Formula	Symmetry	System	Method	Result
ordered Ge0.5Sn0.5SSe	-	2D sheet, uniaxially strained by +2.4% along a shortest lattice vector, transverse dimensions unchanged	LDA	CBM depth below vacuum 5.94 eV
NbWMo2	Pm	under biaxial strain of -2% in the (001) plane	PBEsol	a-axis length 5.367 Å; b lattice parameter 4.391 Å; unit-cell parameter c 5.602 Å; theoretical density 12.48 g cm⁻³; mean nearest-neighbour distance 2.675 Å; distance from molybdenum to the closest atom in its first coordination shell 2.672 Å
ordered KTa0.5Nb0.5O3	Fm-3m	under biaxial strain of -2.4% in the (001) plane	PET-OMat-S (machine-learned potential)	average volume per atom 12.7 Å^3/atom
HfZr3O8	Pmm2	-2% biaxial strain in the (100) plane	PBEsol	distance from Zr to its farthest first-shell neighbor 2.100 Å; out-of-plane strain ε⊥ for the (100) orientation 1.620 %
CdZn2SSe2	P3m1	at 1.5 GPa	PBEsol	average volume per atom 22.6 Å^3/atom
H12CuSnN2O6	P-1	(100) in-plane biaxial strain of +3%, no out-of-plane cell relaxation	r²SCAN+D3(BJ)	maximum local spin moment 0.641 μB; energy difference ΔE with respect to the unstrained lattice 3.148 meV per atom; mean in-plane stress (negative in compression) 2.707 GPa
Au2In	Amm2	under biaxial strain of -3% in the (001) plane	PBE	distance from Au to its farthest first-shell neighbor 3.485 Å; out-of-plane strain ε⊥ for the (001) orientation 5.765 %
ordered YIn0.5Ga0.5O3	P-6m2	at 2 GPa	PBEsol	average volume per atom 13.0 Å^3/atom